{"formula": "the gas-phase reaction Ti(C5Me5)(OMe)3 + H2 → TiH(OMe)3 + C5Me5H", "xc": "r2SCAN-D4//PBE0-D3(BJ)", "remark": "not checked against measurements", "single-step enthalpy barrier at 298 K from separated reactants [kJ/mol]": 206.3}
{"formula": "the gas-phase reaction Pt(iPr-amd)2 + H2O → Pt(OH)(iPr-amd) + HiPr-amd", "case": "iPr-amd: N,N'-diisopropylacetamidinato", "xc": "ωB97M(2)//PBE0-D3(BJ)", "remark": "not checked against measurements; the saddle lies below the separated products; the barrier from the reactants' complex may be much higher", "single-step enthalpy barrier at 298 K from separated reactants [kJ/mol]": 67.6}
{"formula": "gas-phase reaction Ta(NMe2)5 + NH3 → Ta(NH2)(NMe2)4 + HNMe2", "xc": "ωB97M-V//PBE0-D3(BJ)", "remark": "not checked against measurements; the barrier from the reactants' complex may be much higher", "single-step enthalpy barrier at 298 K from separated reactants [kJ/mol]": 20.2, "activation Gibbs energy ΔG‡ at 298 K and 1 bar for a single step, with separated reactants as the zero of energy [kJ/mol]": 71, "activation Gibbs energy ΔG‡ at 500 K and 1 bar for a single step, with separated reactants as the zero of energy [kJ/mol]": 105, "activation Gibbs energy ΔG‡ at 700 K and 1 bar for a single step, with separated reactants as the zero of energy [kJ/mol]": 139}
{"formula": "abstraction AlF3(g) + SiH3(g) → AlF2(g) + SiH3F(g)", "xc": "PBE0-D3(BJ)//ωB97X-D3(BJ)", "remark": "the same calculation in ωB97M-V missed its lab check on activation energies; the saddle lies below the separated products", "enthalpy barrier at 298 K with respect to the free reactants on the doublet potential energy surface [kJ/mol]": -1.9}
{"formula": "gas-phase reaction In(OiPr) → InH + Me2CO", "xc": "ωB97M(2)//ωB97M-V", "remark": "not checked against measurements; the saddle lies below the separated products", "enthalpy of activation at 298 K (one step) [kJ/mol]": 122.2}
{"formula": "gas-phase reaction SiI3OCH3 → SiIOCH3 + I2", "xc": "optB88-vdW//PBE0-D3(BJ)", "remark": "the same calculation in ωB97M-V missed its lab check on main-group barriers; the saddle lies below the separated products", "activation enthalpy at 298 K (one step) [kJ/mol]": 241.2}
{"formula": "gas-phase reaction AlHCl2 → AlCl + HCl", "xc": "r2SCAN+rVV10//PBE0-D3(BJ)", "remark": "the same calculation in ωB97M-V missed its lab check on main-group barriers", "activation enthalpy at 298 K (one step) [kJ/mol]": 272.8}
{"formula": "the gas-phase reaction Al(acac)Cl2 → Al(CH3)Cl2 + CH3C(O)CHCO", "case": "acac: acetylacetonate", "xc": "PBE0-D3(BJ)", "remark": "the same calculation in ωB97M-V missed its lab check on main-group barriers; the saddle lies below the separated products; a bond opens before this saddle, over an unknown barrier", "activation enthalpy at 298 K (one step) [kJ/mol]": 279.9, "single-step activation entropy at 298 K and 1 bar [J/(mol K)]": 8}
{"formula": "gas-phase reaction Y(OiPr)3 → Y(OH)(OiPr)2 + propene", "xc": "PBE0-D3(BJ)", "remark": "not checked against measurements", "enthalpy of activation at 298 K (one step) [kJ/mol]": 271.4, "single-step entropy of activation, ΔS‡, at 298 K and 1 bar [J/(mol K)]": -4}
{"formula": "gas-phase reaction Al(CH3)2Cp → Al(cyclo[CCHCHCHCH])(CH3) + CH4", "xc": "optB88-vdW//PBE0-D3(BJ)", "remark": "the same calculation in ωB97M-V missed its lab check on main-group barriers", "activation enthalpy at 298 K (one step) [kJ/mol]": 258.9}
{"formula": "gas-phase reaction Si(NMe2)3(NiPr2) → Si(NHiPr)(NMe2)3 + propene", "xc": "ωB97M-V//PBE0-D3(BJ)", "remark": "not checked against measurements", "enthalpy of activation at 298 K (one step) [kJ/mol]": 289.9, "GTS − G_reactants at 298 K and 1 bar, single step [kJ/mol]": 292, "GTS − G_reactants at 500 K and 1 bar, single step [kJ/mol]": 293, "GTS − G_reactants at 700 K and 1 bar, single step [kJ/mol]": 294}
{"formula": "the gas-phase reaction BH2(NiPr2) → BH + HNiPr2", "xc": "ωB97M(2)//PBE0-D3(BJ)", "remark": "not checked against measurements; the saddle lies below the separated products; the program warned about an electronic state", "enthalpy of activation at 298 K (one step) [kJ/mol]": 440.8}
{"formula": "the gas-phase silylation MoO2I2 + SiH4 → MoO2(SiH3)I + HI", "xc": "ωB97M-V//ωB97X-D3(BJ)", "remark": "not checked against measurements", "enthalpy barrier at 298 K with respect to the free reactants on the singlet potential energy surface [kJ/mol]": 155.8}
{"formula": "gas-phase ligand exchange between TiBr4 and SiH2Cl2 to form TiBr3Cl and SiH2BrCl", "xc": "ωB97M-V//ωB97X-D3(BJ)", "remark": "not checked against measurements", "enthalpy barrier at 298 K with respect to the free reactants on the singlet potential energy surface [kJ/mol]": 104.1}
{"formula": "gas-phase reaction HfI4 + SiH(NH2)3 → HfHI3 + SiI(NH2)3", "case": "second reactant: a molecular model of a hydride on nitride; surface modeled: silicon nitride", "xc": "PBE0-D3(BJ)//ωB97X-D3(BJ)", "remark": "not checked against measurements; the saddle lies below the separated products; another of the model's groups binds in the highest saddle, which may lie too low", "enthalpy barrier at 298 K with respect to the free reactants on the singlet potential energy surface [kJ/mol]": -5.7}
{"formula": "gas-phase reaction GeMe3Et → GeHMe3 + C2H4", "xc": "r2SCAN-D4//PBE0-D3(BJ)", "remark": "not checked against measurements", "enthalpy of activation at 298 K (one step) [kJ/mol]": 374.5}